First-principles data

DFT-r2SCAN run on orthorhombic lanthanum cobalt germanide (La5CoGe2) in Pbam, No. 55 finished: electron occupation of the 4s subshell per germanium atom = 1.4, centroid of the occupied Ge 4s PDOS (E_F = 0) = -7.74 eV, electron occupation of the 4p subshell per germanium atom = 3.0, centroid of the occupied Ge 4p PDOS (E_F = 0) = -1.56 eV
DFT-r2SCAN run on hexagonal Sr2Ag3In6 intermetallic in P-62m, No. 189 finished: electron occupation of the 4d subshell per silver atom = 9.8, centroid of the occupied Ag 4d PDOS (E_F = 0) = -5.20 eV, electron occupation of the 5s subshell per indium atom = 1.3, centroid of the occupied In 5s PDOS (E_F = 0) = -5.39 eV, electron occupation of the 5p subshell per indium atom = 2.3, centroid of the occupied In 5p PDOS (E_F = 0) = -2.61 eV
DFT-r2SCAN run on tetragonal ScTi2Mo intermetallic in P4/mmm, No. 123 finished: electron occupation of the 3d subshell per scandium atom = 1.8, centroid of the occupied Sc 3d PDOS (E_F = 0) = -1.09 eV, electron occupation of the 3d subshell per titanium atom = 2.9, centroid of the occupied Ti 3d PDOS (E_F = 0) = -1.32 eV, electron occupation of the 4d subshell per molybdenum atom = 5.5, centroid of the occupied Mo 4d PDOS (E_F = 0) = -1.81 eV
DFT-r2SCAN run on monoclinic Pd3Au4Zn intermetallic in C2/m, No. 12 finished: electron occupation of the 4d subshell per palladium atom = 9.4, centroid of the occupied Pd 4d PDOS (E_F = 0) = -2.29 eV, electron occupation of the 5d subshell per gold atom = 9.7, centroid of the occupied Au 5d PDOS (E_F = 0) = -4.43 eV, electron occupation of the 3d subshell per zinc atom = 10, centroid of the occupied Zn 3d PDOS (E_F = 0) = -7.57 eV
DFT-r2SCAN run on tetragonal ScZrAg4 intermetallic in P4/mmm, No. 123 finished: electron occupation of the 3d subshell per scandium atom = 1.9, centroid of the occupied Sc 3d PDOS (E_F = 0) = -2.06 eV, electron occupation of the 4d subshell per zirconium atom = 3.2, centroid of the occupied Zr 4d PDOS (E_F = 0) = -2.04 eV, electron occupation of the 4d subshell per silver atom = 9.7, centroid of the occupied Ag 4d PDOS (E_F = 0) = -5.36 eV
DFT-r2SCAN run on tetragonal Mn2IrPt9 intermetallic in P4/mmm, No. 123 finished: electron occupation of the 3d subshell per manganese atom = 5.5, centroid of the occupied Mn 3d PDOS (E_F = 0) = -2.91 eV, electron occupation of the 5d subshell per iridium atom = 7.9, centroid of the occupied Ir 5d PDOS (E_F = 0) = -3.10 eV, electron occupation of the 5d subshell per platinum atom = 9.0, centroid of the occupied Pt 5d PDOS (E_F = 0) = -3.57 eV
DFT-r2SCAN run on orthorhombic barium strontium germanide (BaSrGe3) in Cmcm, No. 63 finished: electron occupation of the 5p subshell per barium atom = 6.0, centroid of the occupied Ba 5p PDOS (E_F = 0) = -13.73 eV, electron occupation of the 4s subshell per germanium atom = 1.6, centroid of the occupied Ge 4s PDOS (E_F = 0) = -8.25 eV, electron occupation of the 4p subshell per germanium atom = 3.3, centroid of the occupied Ge 4p PDOS (E_F = 0) = -2.44 eV
r2SCAN+rVV10 run on triclinic C5H11IN2OS in P-1, No. 2 finished: electron occupation of the 2p subshell per nitrogen atom = 3.5, N 2p-band center vs. VBM (occupied states) = -6.16 eV, electron occupation of the 3p subshell per sulfur atom = 3.7, S 3p-band center vs. VBM (occupied states) = -3.88 eV, electron occupation of the 5p subshell per iodine atom = 5.6, I 5p-band center vs. VBM (occupied states) = -0.55 eV
r2SCAN+rVV10 run on cubic lithium zinc iodide (Li6ZnI8) in Fm-3m, No. 225 finished: electron occupation of the 3d subshell per zinc atom = 10, Zn 3d-band center vs. VBM (occupied states) = -6.03 eV, electron occupation of the 5p subshell per iodine atom = 5.6, I 5p-band center vs. VBM (occupied states) = -1.45 eV
DFT-r2SCAN run on orthorhombic Y3Ir3Ga intermetallic in Cmcm, No. 63 finished: electron occupation of the 4d subshell per yttrium atom = 2.0, centroid of the occupied Y 4d PDOS (E_F = 0) = -2.63 eV, electron occupation of the 5d subshell per iridium atom = 8.1, centroid of the occupied Ir 5d PDOS (E_F = 0) = -2.76 eV, electron occupation of the 4s subshell per gallium atom = 1.2, centroid of the occupied Ga 4s PDOS (E_F = 0) = -7.27 eV
DFT-r2SCAN run on orthorhombic La3Cu2In9 intermetallic in Immm, No. 71 finished: electron occupation of the 5d subshell per lanthanum atom = 2.2, centroid of the occupied La 5d PDOS (E_F = 0) = -1.98 eV, electron occupation of the 4f subshell per lanthanum atom = 0.1, centroid of the occupied La 4f PDOS (E_F = 0) = -1.48 eV, electron occupation of the 3d subshell per copper atom = 9.7, centroid of the occupied Cu 3d PDOS (E_F = 0) = -3.08 eV
DFT-r2SCAN run on Ni3ZnB2 in C2/m finished: electron occupation of the 3d subshell per nickel atom = 8.8, centroid of the occupied Ni 3d PDOS (E_F = 0) = -2.59 eV, electron occupation of the 3d subshell per zinc atom = 10, centroid of the occupied Zn 3d PDOS (E_F = 0) = -7.65 eV, electron occupation of the 2p subshell per boron atom = 2.8, centroid of the occupied B 2p PDOS (E_F = 0) = -5.61 eV